{"compound": "gaseous BMe2(StBu)", "system": "name: (tert-butanethiolato)dimethylborane", "method": "binary-encounter-Bethe (BEB) theory on Hartree-Fock orbitals with an ωB97M-V threshold", "remark": "not checked against measurements", "total electron-impact ionization cross section Q_ion(70 eV) [Å²]": 21.7, "total electron-impact ionization cross section Q_ion(100 eV) [Å²]": 20.9, "total electron-impact ionization cross section Q_ion(200 eV) [Å²]": 16.4, "total electron-impact ionization cross section Q_ion(500 eV) [Å²]": 9.47, "total electron-impact ionization cross section Q_ion(1000 eV) [Å²]": 5.71}
{"compound": "gaseous GeMe3(SiH3)", "system": "name: trimethyl(silyl)germane", "method": "binary-encounter-Bethe (BEB) theory on Hartree-Fock orbitals with an ωB97M-V threshold", "remark": "not checked against measurements", "total electron-impact ionization cross section Q_ion(70 eV) [Å²]": 16.7, "total electron-impact ionization cross section Q_ion(100 eV) [Å²]": 15.8, "total electron-impact ionization cross section Q_ion(200 eV) [Å²]": 12.0, "total electron-impact ionization cross section Q_ion(500 eV) [Å²]": 6.82, "total electron-impact ionization cross section Q_ion(1000 eV) [Å²]": 4.08}
{"compound": "gaseous PtHMe3", "system": "name: hydridotrimethylplatinum", "method": "binary-encounter-Bethe (BEB) theory on Hartree-Fock orbitals with an ωB97M-V threshold", "remark": "not checked against measurements; Hartree-Fock's electronic state may differ from DFT's", "total electron-impact ionization cross section Q_ion(70 eV) [Å²]": 15.4, "total electron-impact ionization cross section Q_ion(100 eV) [Å²]": 15.0, "total electron-impact ionization cross section Q_ion(200 eV) [Å²]": 11.9, "total electron-impact ionization cross section Q_ion(500 eV) [Å²]": 7.05, "total electron-impact ionization cross section Q_ion(1000 eV) [Å²]": 4.28}
{"compound": "gaseous CHBr2", "system": "name: dibromomethyl radical", "method": "binary-encounter-Bethe (BEB) theory on Hartree-Fock orbitals with an ωB97M-V threshold", "remark": "not checked against measurements", "total electron-impact ionization cross section Q_ion(70 eV) [Å²]": 10.0, "total electron-impact ionization cross section Q_ion(100 eV) [Å²]": 9.44, "total electron-impact ionization cross section Q_ion(200 eV) [Å²]": 7.15, "total electron-impact ionization cross section Q_ion(500 eV) [Å²]": 4.04, "total electron-impact ionization cross section Q_ion(1000 eV) [Å²]": 2.41}
{"compound": "gaseous AlMe2(SiH3)", "system": "name: dimethyl(silyl)aluminium", "method": "binary-encounter-Bethe (BEB) theory on Hartree-Fock orbitals with an ωB97M-V threshold", "remark": "not checked against measurements", "total electron-impact ionization cross section Q_ion(70 eV) [Å²]": 13.8, "total electron-impact ionization cross section Q_ion(100 eV) [Å²]": 12.9, "total electron-impact ionization cross section Q_ion(200 eV) [Å²]": 9.67, "total electron-impact ionization cross section Q_ion(500 eV) [Å²]": 5.43, "total electron-impact ionization cross section Q_ion(1000 eV) [Å²]": 3.23}
{"compound": "gaseous AlCpH2", "system": "name: (cyclopentadienyl)dihydridoaluminium", "method": "binary-encounter-Bethe (BEB) theory on Hartree-Fock orbitals with an ωB97M-V threshold", "remark": "not checked against measurements", "total electron-impact ionization cross section Q_ion(70 eV) [Å²]": 14.3, "total electron-impact ionization cross section Q_ion(100 eV) [Å²]": 13.7, "total electron-impact ionization cross section Q_ion(200 eV) [Å²]": 10.6, "total electron-impact ionization cross section Q_ion(500 eV) [Å²]": 6.08, "total electron-impact ionization cross section Q_ion(1000 eV) [Å²]": 3.66}
{"compound": "gaseous Mo(NtBu)2(OH)2", "system": "name: bis(tert-butylimido)dihydroxomolybdenum", "method": "binary-encounter-Bethe (BEB) theory on Hartree-Fock orbitals with an ωB97M-V threshold", "remark": "not checked against measurements; Hartree-Fock's electronic state may differ from DFT's", "total electron-impact ionization cross section Q_ion(70 eV) [Å²]": 31.4, "total electron-impact ionization cross section Q_ion(100 eV) [Å²]": 31.2, "total electron-impact ionization cross section Q_ion(200 eV) [Å²]": 25.4, "total electron-impact ionization cross section Q_ion(500 eV) [Å²]": 15.2, "total electron-impact ionization cross section Q_ion(1000 eV) [Å²]": 9.27}
{"compound": "gaseous NiH2", "system": "name: nickel dihydride", "method": "binary-encounter-Bethe (BEB) theory on Hartree-Fock orbitals with an ωB97M-V threshold", "remark": "not checked against measurements; its ionization threshold is unsure; Hartree-Fock's electronic state may differ from DFT's; a ground state's spin is unsure", "total electron-impact ionization cross section Q_ion(70 eV) [Å²]": 4.13, "total electron-impact ionization cross section Q_ion(100 eV) [Å²]": 4.02, "total electron-impact ionization cross section Q_ion(200 eV) [Å²]": 3.37, "total electron-impact ionization cross section Q_ion(500 eV) [Å²]": 2.20, "total electron-impact ionization cross section Q_ion(1000 eV) [Å²]": 1.42}